Relaxed structures from a DFT study of the Sb vacancy at the Al core of the 30° Shockley partial in AlSb (F-43m)

They can include metastable forms and reference structures, such as a clean host or a free molecule. Learned potentials proposed many of the starting structures, and made any amorphous part.

The defect in the dipole's cell (Al288Sb287, charge -3), relaxed in r2SCAN:
575
Lattice="23.3494 -21.4254 1.0394 22.1577 21.4254 -0.9375 0 0 17.4789" pbc="T T T"
Sb 13.607 10.263 -0.422
Al 16.135 11.193 -0.314
Al 31.307 11.151 -0.315
Sb 16.142 13.896 -0.336
Sb 18.734 6.683 -0.222
Sb 26.324 6.673 -0.169
Al 21.264 7.566 -0.179
Al 28.839 7.565 -0.215
Sb 21.233 10.241 -0.204
Sb 28.8 10.235 -0.231
Al 23.759 11.131 -0.188
Sb 23.757 13.806 -0.159
Al 18.692 14.745 -0.209
Al 26.279 14.7 -0.178
Sb 23.891 3.107 -0.086
Al 18.804 4.007 -0.141
Al 26.403 3.999 -0.101
Sb 18.739 17.426 -0.144
Sb 26.3 17.374 -0.097
Al 21.279 18.304 -0.077
Al 16.571 0.446 0.036
Al 24.047 0.435 0.041
Sb 14.11 -0.491 0.117
Al 29.315 -3.112 0.238
Al 14.143 -3.173 0.287
Sb 34.476 -3.904 0.401
Al 11.695 -6.856 0.491
Al 34.449 -6.602 0.503
Sb 11.708 -4.229 0.499
Sb 9.143 -7.621 0.653
Al 6.655 -3.137 0.794
Al 37.022 -2.99 0.802
Sb 6.703 -0.454 1.03
Sb 44.703 -0.433 1.105
Al 4.237 0.467 1.056
Al 42.167 0.47 1.099
Sb 37.131 -0.338 1.294
Sb 4.593 3.13 1.337
Al 7.178 3.972 1.443
Sb 7.235 6.663 1.516
Al 37.558 4.113 1.658
Sb 37.61 6.77 1.691
Al 9.785 7.536 1.703
Al 12.339 11.173 1.745
Sb 12.437 3.061 1.834
Al 32.597 7.624 1.835
Sb 32.577 10.281 1.849
Sb 35.061 3.263 1.864
Sb 14.909 6.68 1.856
Al 17.44 7.585 1.936
Sb 17.416 10.272 1.884
Al 14.966 3.995 1.95
Al 30.179 3.997 2.033
Sb 22.541 6.674 2.015
Sb 30.106 6.676 1.961
Al 25.063 7.561 2.017
Sb 25.023 10.235 1.994
Al 19.953 11.149 1.965
Al 27.543 11.126 1.962
Sb 19.956 13.829 1.979
Sb 27.531 13.795 1.99
Al 22.489 14.713 2.023
Sb 10.431 -0.682 2.122
Sb 20.098 3.115 2.064
Sb 27.672 3.105 2.09
Al 22.618 4 2.087
Sb 22.525 17.389 2.101
Al 25.052 18.288 2.101
Sb 17.802 -0.454 2.25
Sb 25.344 -0.456 2.229
Sb 32.727 -0.457 2.189
Al 20.295 0.446 2.228
Al 27.863 0.433 2.198
Al 12.835 0.428 2.26
Sb 20.348 -18.296 2.398
Al 22.878 -17.402 2.361
Sb 22.975 -14.721 2.448
Al 23.003 -6.685 2.445
Sb 22.951 -4.01 2.371
Al 17.902 -3.127 2.386
Al 25.477 -3.129 2.375
Al 17.969 -13.8 2.517
Al 25.506 -13.832 2.461
Sb 25.543 -11.151 2.486
Sb 17.981 -11.128 2.54
Al 28.08 -10.272 2.539
Al 20.498 -10.244 2.486
Sb 20.481 -7.57 2.463
Sb 28.077 -7.591 2.501
Al 15.443 -6.712 2.535
Sb 15.407 -4.041 2.472
Sb 30.576 -4.016 2.477
Al 33.104 -3.082 2.524
Al 30.61 -6.693 2.574
Sb 33.162 -11.188 2.683
Al 12.956 -10.312 2.671
Sb 12.955 -7.666 2.672
Sb 35.713 -7.554 2.718
Al 10.43 -3.309 2.655
Al 35.045 0.708 2.655
Al 7.889 -6.737 2.861
Al 38.256 -6.67 2.917
Sb 7.892 -4.076 2.936
Sb 38.303 -3.988 2.969
Al 40.863 -3.124 3.116
Sb 2.955 -0.452 3.198
Al 8.148 0.372 3.201
Sb 41.09 -0.455 3.355
Al 38.6 0.424 3.453
Sb 8.499 3.035 3.615
Sb 38.778 3.115 3.787
Sb 11.069 6.599 3.914
Al 36.37 7.626 3.904
Al 11.079 3.886 3.968
Sb 33.834 6.824 4.034
Al 13.601 7.545 4.019
Sb 13.607 10.242 3.952
Al 33.873 4.184 4.06
Sb 18.732 6.686 4.135
Sb 28.807 10.238 4.139
Al 16.146 11.138 4.07
Al 31.321 11.14 4.06
Sb 16.166 13.821 4.073
Sb 16.277 3.113 4.171
Sb 31.434 3.106 4.219
Al 18.802 4.008 4.224
Sb 26.334 6.669 4.203
Al 21.261 7.569 4.185
Al 28.85 7.566 4.153
Sb 21.23 10.245 4.152
Al 23.756 11.136 4.175
Sb 23.756 13.812 4.198
Al 18.704 14.705 4.18
Al 26.279 14.709 4.183
Al 23.812 -20.965 4.276
Sb 23.896 3.107 4.287
Al 26.41 3.993 4.273
Sb 18.752 17.38 4.265
Sb 26.315 17.382 4.254
Al 21.289 18.283 4.313
Sb 21.569 -0.447 4.429
Al 16.508 0.444 4.402
Al 24.083 0.436 4.418
Al 31.534 0.411 4.406
Sb 24.124 -18.295 4.541
Sb 14.029 -0.47 4.49
Sb 29.037 -0.464 4.451
Al 19.12 -17.397 4.612
Al 26.675 -17.401 4.565
Sb 26.767 -14.721 4.648
Al 21.723 -13.826 4.644
Sb 24.263 -7.582 4.643
Sb 19.166 -4.011 4.582
Sb 26.742 -4.026 4.59
Al 14.121 -3.149 4.641
Al 21.678 -3.121 4.55
Al 29.269 -3.129 4.631
Sb 19.205 -14.716 4.688
Al 29.319 -13.858 4.733
Sb 29.357 -11.167 4.737
Sb 21.749 -11.146 4.671
Al 24.274 -10.259 4.668
Al 16.726 -10.248 4.74
Sb 16.706 -7.579 4.721
Al 19.217 -6.685 4.652
Al 26.793 -6.702 4.671
Al 31.897 -10.267 4.846
Sb 31.915 -7.57 4.782
Al 11.681 -6.778 4.849
Sb 11.662 -4.131 4.849
Sb 34.479 -3.914 4.768
Sb 14.217 -11.146 4.854
Al 34.449 -6.62 4.872
Sb 9.15 -7.622 5.023
Al 6.673 -3.118 5.152
Al 37.065 -3.092 5.182
Al 35.113 0.715 5.267
Sb 6.748 -0.443 5.351
Al 4.259 0.454 5.383
Sb 44.777 -0.461 5.545
Al 42.288 0.45 5.602
Sb 37.431 -0.476 5.693
Sb 4.596 3.118 5.699
Al 7.197 3.928 5.804
Sb 7.24 6.631 5.877
Al 37.608 4.068 6.019
Sb 37.632 6.733 6.061
Al 9.786 7.518 6.067
Al 12.335 11.157 6.114
Sb 10.268 -0.615 6.174
Sb 12.431 3.039 6.213
Sb 35.117 3.226 6.188
Sb 14.907 6.668 6.229
Sb 32.579 10.281 6.244
Al 14.949 3.984 6.322
Sb 30.105 6.683 6.341
Al 17.443 7.556 6.308
Al 32.604 7.618 6.261
Sb 17.432 10.231 6.261
Al 19.963 11.125 6.337
Al 27.539 11.131 6.327
Sb 20.092 3.121 6.435
Al 30.175 4.005 6.391
Sb 22.537 6.678 6.382
Al 25.06 7.563 6.381
Sb 25.019 10.238 6.359
Sb 19.98 13.799 6.357
Sb 27.529 13.802 6.353
Al 22.506 14.703 6.396
Sb 32.984 -0.395 6.546
Sb 27.67 3.105 6.473
Al 22.614 4.001 6.458
Sb 22.559 17.377 6.474
Al 25.081 18.287 6.465
Sb 25.324 -0.458 6.645
Sb 17.774 -0.446 6.61
Al 12.652 0.371 6.628
Al 20.276 0.449 6.593
Al 27.837 0.433 6.648
Al 22.88 -17.401 6.746
Sb 20.353 -18.299 6.786
Sb 22.975 -14.721 6.823
Al 25.506 -13.829 6.835
Sb 20.476 -7.573 6.843
Al 22.997 -6.688 6.825
Sb 15.382 -4.021 6.837
Sb 22.942 -4.013 6.754
Sb 30.594 -3.999 6.841
Al 17.882 -3.12 6.755
Al 25.465 -3.131 6.762
Al 17.979 -13.808 6.897
Sb 17.981 -11.135 6.92
Sb 25.544 -11.148 6.857
Al 28.081 -10.267 6.907
Al 20.497 -10.248 6.864
Sb 28.084 -7.584 6.869
Al 15.429 -6.693 6.906
Al 30.618 -6.683 6.942
Al 33.127 -3.057 6.889
Sb 12.934 -7.629 7.035
Al 10.385 -3.12 6.999
Sb 33.159 -11.205 7.052
Al 12.949 -10.288 7.053
Sb 35.704 -7.572 7.091
Al 7.884 -6.716 7.219
Al 38.256 -6.72 7.302
Sb 7.895 -4.06 7.298
Sb 38.302 -4.047 7.368
Al 40.855 -3.153 7.51
Sb 3.013 -0.454 7.57
Al 8.227 0.344 7.579
Al 0.521 0.449 7.655
Sb 41.056 -0.482 7.789
Al 38.574 0.448 7.957
Sb 8.495 3.026 7.998
Sb 38.765 3.122 8.21
Al 11.066 3.889 8.328
Sb 11.068 6.6 8.285
Al 36.389 7.578 8.287
Sb 13.609 10.238 8.324
Al 33.913 4.005 8.442
Sb 33.879 6.69 8.409
Al 13.599 7.543 8.388
Al 16.157 11.106 8.438
Al 31.306 11.171 8.424
Sb 16.194 13.775 8.435
Sb 16.268 3.113 8.542
Sb 18.729 6.684 8.518
Al 28.838 7.569 8.526
Sb 21.23 10.242 8.534
Sb 28.8 10.244 8.506
Al 23.757 11.133 8.548
Al 18.723 14.684 8.547
Sb 31.421 3.128 8.591
Al 18.792 4.007 8.599
Al 26.404 3.999 8.647
Sb 26.323 6.675 8.573
Al 21.259 7.566 8.559
Sb 23.76 13.807 8.577
Al 26.282 14.709 8.552
Sb 18.802 17.354 8.62
Sb 26.317 17.381 8.632
Sb 23.889 3.109 8.66
Al 21.323 18.279 8.68
Sb 13.973 -0.456 8.844
Sb 21.526 -0.447 8.811
Sb 29.208 -0.444 8.816
Al 16.46 0.441 8.763
Al 24.044 0.436 8.81
Al 31.746 0.478 8.765
Sb 24.128 -18.3 8.922
Al 26.68 -17.407 8.93
Al 21.656 -3.121 8.925
Al 19.122 -17.421 9.012
Sb 26.767 -14.727 9.016
Al 21.723 -13.833 9.022
Sb 21.755 -11.151 9.044
Al 24.28 -10.258 9.041
Sb 24.276 -7.578 9.014
Al 19.199 -6.685 9.026
Al 26.807 -6.691 9.041
Sb 19.141 -4.009 8.955
Sb 26.767 -4.012 8.961
Al 14.091 -3.125 9.01
Al 29.302 -3.118 9.005
Sb 19.207 -14.734 9.069
Al 29.32 -13.866 9.087
Sb 29.352 -11.175 9.1
Al 16.712 -10.254 9.114
Sb 16.685 -7.578 9.093
Sb 34.433 -3.949 9.143
Sb 14.205 -11.167 9.229
Al 31.89 -10.279 9.212
Sb 31.9 -7.585 9.152
Al 11.657 -6.71 9.203
Al 34.428 -6.641 9.242
Sb 11.615 -4.061 9.185
Sb 9.141 -7.598 9.384
Al 37.01 -3.158 9.547
Al 6.676 -3.122 9.518
Sb 6.768 -0.445 9.713
Al 4.289 0.455 9.76
Sb 44.772 -0.463 9.944
Sb 37.172 -0.532 10.008
Al 42.242 0.41 10.036
Sb 4.603 3.123 10.066
Al 7.19 3.962 10.153
Sb 7.237 6.657 10.244
Al 9.787 7.527 10.435
Al 37.629 3.977 10.522
Sb 37.643 6.668 10.451
Al 12.335 11.161 10.485
Sb 12.426 3.049 10.579
Sb 14.906 6.674 10.601
Al 32.606 7.622 10.579
Sb 32.576 10.287 10.582
Sb 10.266 -0.583 10.674
Sb 35.119 3.171 10.657
Al 14.943 3.99 10.691
Sb 30.109 6.687 10.703
Al 17.44 7.569 10.69
Sb 17.425 10.249 10.656
Sb 25.018 10.237 10.733
Al 19.96 11.134 10.717
Al 27.537 11.132 10.697
Sb 19.975 13.811 10.748
Sb 27.528 13.801 10.724
Sb 20.08 3.116 10.807
Sb 27.678 3.106 10.836
Al 22.603 3.999 10.828
Al 30.181 4.008 10.788
Sb 22.531 6.674 10.755
Al 25.053 7.564 10.754
Al 22.506 14.704 10.772
Al 25.086 18.287 10.844
Sb 22.558 17.378 10.862
Sb 25.373 -0.452 10.989
Sb 17.703 -0.441 10.996
Sb 32.957 -0.397 11.044
Al 12.649 0.388 11.018
Al 20.22 0.444 10.971
Al 27.904 0.435 10.985
Al 22.867 -17.418 11.128
Sb 22.95 -4.011 11.115
Al 17.856 -3.113 11.128
Al 25.476 -3.127 11.127
Sb 20.338 -18.333 11.189
Sb 22.974 -14.735 11.198
Al 25.506 -13.837 11.205
Sb 25.547 -11.154 11.228
Al 20.495 -10.255 11.231
Sb 20.48 -7.578 11.204
Sb 28.09 -7.582 11.24
Al 23.001 -6.687 11.19
Sb 15.35 -4.006 11.209
Sb 30.607 -3.995 11.221
Al 17.973 -13.826 11.275
Sb 17.981 -11.149 11.283
Al 28.084 -10.266 11.274
Al 15.409 -6.677 11.275
Al 30.625 -6.676 11.316
Al 33.146 -3.059 11.303
Sb 33.161 -11.197 11.422
Al 12.929 -10.232 11.401
Sb 12.895 -7.562 11.402
Al 10.371 -3.098 11.377
Sb 35.71 -7.572 11.454
Al 38.274 -6.769 11.648
Al 7.882 -6.721 11.589
Al 35.366 0.666 11.634
Sb 7.897 -4.068 11.663
Sb 38.362 -4.128 11.658
Al 40.892 -3.172 11.842
Al 8.186 0.411 11.906
Sb 3.06 -0.453 11.963
Al 0.547 0.44 12.04
Sb 40.882 -0.506 12.171
Sb 8.472 3.073 12.357
Al 38.136 -0.282 12.548
Al 41.178 3.916 12.461
Al 36.374 7.642 12.603
Sb 38.717 2.804 12.657
Al 11.053 3.897 12.684
Sb 11.068 6.608 12.657
Sb 13.609 10.247 12.697
Al 33.892 4.161 12.798
Sb 33.85 6.807 12.767
Al 13.601 7.549 12.761
Al 16.145 11.147 12.832
Al 31.317 11.154 12.788
Sb 16.165 13.832 12.843
Sb 16.255 3.107 12.914
Sb 18.724 6.678 12.892
Sb 26.328 6.676 12.938
Al 21.255 7.563 12.932
Al 28.843 7.577 12.888
Sb 21.231 10.24 12.906
Sb 28.803 10.249 12.873
Al 23.757 11.132 12.921
Al 18.706 14.714 12.933
Al 26.288 14.706 12.927
Sb 23.889 3.11 13.021
Sb 31.444 3.123 12.968
Al 18.786 4 12.973
Al 26.403 4 13.008
Sb 23.764 13.808 12.95
Sb 18.749 17.386 13.028
Sb 26.33 17.381 13.01
Sb 21.547 -0.448 13.144
Al 24.06 0.437 13.141
Al 21.286 18.281 13.053
Sb 29.164 -0.441 13.216
Al 16.401 0.438 13.175
Al 31.698 0.444 13.223
Sb 24.147 -18.303 13.292
Al 26.692 -17.401 13.296
Sb 19.152 -4.009 13.306
Sb 26.768 -4.016 13.33
Al 21.665 -3.121 13.284
Sb 13.882 -0.463 13.281
Sb 19.181 -14.793 13.436
Sb 26.78 -14.717 13.388
Al 21.698 -13.862 13.388
Sb 21.746 -11.171 13.41
Al 24.271 -10.268 13.407
Sb 16.695 -7.571 13.441
Sb 24.273 -7.585 13.381
Al 19.209 -6.681 13.383
Al 26.806 -6.695 13.41
Al 14.082 -3.128 13.405
Al 29.303 -3.115 13.377
Al 29.327 -13.834 13.455
Sb 14.207 -11.125 13.549
Sb 29.374 -11.14 13.47
Al 16.721 -10.24 13.466
Sb 31.96 -7.522 13.515
Sb 34.623 -3.804 13.479
Al 31.916 -10.23 13.579
Al 11.631 -6.665 13.607
Al 34.501 -6.53 13.595
Sb 11.573 -3.984 13.608
Al 37.245 -2.696 13.631
Sb 9.137 -7.607 13.755
Al 6.699 -3.146 13.889
Sb 6.882 -0.467 14.082
Al 4.376 0.45 14.147
Sb 44.726 -0.46 14.29
Al 42.185 0.411 14.35
Al 35.904 0.666 14.438
Sb 4.616 3.127 14.437
Al 7.183 4.003 14.518
Sb 7.241 6.689 14.613
Al 37.609 4.155 14.715
Sb 37.633 6.804 14.769
Al 9.793 7.552 14.802
Al 12.346 11.201 14.848
Sb 35.142 3.239 14.923
Sb 12.388 3.035 14.958
Sb 14.895 6.658 14.974
Al 32.595 7.635 14.971
Sb 17.423 10.243 15.022
Sb 32.574 10.293 14.966
Al 14.933 3.967 15.066
Al 30.165 4.02 15.126
Sb 22.537 6.674 15.123
Sb 30.099 6.695 15.071
Al 17.432 7.56 15.06
Al 25.058 7.561 15.121
Sb 25.019 10.234 15.103
Al 19.958 11.131 15.086
Al 27.539 11.122 15.07
Sb 19.974 13.808 15.111
Sb 27.522 13.791 15.102
Al 22.502 14.706 15.141
Sb 20.092 3.116 15.172
Sb 27.664 3.11 15.2
Al 22.613 4 15.195
Sb 22.55 17.381 15.221
Al 25.077 18.287 15.21
Sb 17.777 -0.453 15.322
Sb 25.318 -0.459 15.349
Sb 33.286 -0.32 15.311
Al 20.276 0.445 15.314
Al 27.825 0.435 15.343
Sb 20.358 -18.331 15.534
Al 22.877 -17.405 15.482
Sb 22.947 -4.012 15.479
Al 17.884 -3.126 15.488
Al 25.471 -3.13 15.49
Al 12.641 0.402 15.522
Sb 22.977 -14.724 15.563
Al 17.985 -13.784 15.615
Al 25.509 -13.825 15.57
Sb 17.989 -11.117 15.641
Sb 25.555 -11.142 15.594
Al 28.093 -10.252 15.643
Al 20.503 -10.24 15.593
Sb 20.483 -7.567 15.568
Sb 28.111 -7.565 15.605
Al 15.431 -6.703 15.636
Al 23.002 -6.685 15.555
Sb 15.385 -4.034 15.563
Sb 30.667 -3.96 15.57
Al 33.219 -2.991 15.6
Sb 12.929 -7.622 15.731
Al 30.651 -6.649 15.673
Sb 33.172 -11.169 15.789
Al 12.943 -10.279 15.751
Sb 35.713 -7.518 15.819
Al 10.384 -3.256 15.92
Al 7.879 -6.749 15.967
Al 38.219 -6.537 15.988
Sb 38.233 -3.806 15.989
Sb 7.869 -4.092 16.063
Al 40.797 -3.035 16.217
Sb 3.051 -0.452 16.295
Sb 40.662 -0.348 16.426
Al 0.545 0.45 16.352
Al 7.987 0.455 16.369
Al 37.975 0.642 16.351
Sb 10.374 -0.661 16.611
Sb 8.449 3.099 16.726
Sb 38.727 3.2 16.916
Sb 11.062 6.62 17.026
Al 36.37 7.622 16.983
Al 11.049 3.91 17.072
Al 33.888 4.064 17.125
Sb 33.86 6.736 17.123
Al 13.6 7.56 17.127
Sb 16.28 3.108 17.28
Sb 31.415 3.126 17.307
Al 31.713 0.46 17.372
Sb 21.54 -0.452 17.523
Sb 29.171 -0.441 17.497
Sb 24.147 -18.299 17.649
Al 19.099 -17.396 17.717
Al 26.69 -17.4 17.665
Sb 24.28 -7.574 17.747
Sb 19.158 -4.015 17.679
Sb 26.777 -4.011 17.688
Al 21.669 -3.124 17.653
Sb 19.199 -14.712 17.791
Sb 26.774 -14.719 17.753
Al 21.719 -13.822 17.752
Al 29.322 -13.846 17.835
Sb 29.361 -11.156 17.843
Sb 21.756 -11.141 17.776
Al 16.719 -10.253 17.838
Al 24.282 -10.253 17.775
Sb 16.699 -7.583 17.817
Al 19.212 -6.688 17.753
Al 26.812 -6.689 17.773
Sb 14.204 -11.142 17.931
Sb 31.919 -7.558 17.891
Al 31.9 -10.255 17.951
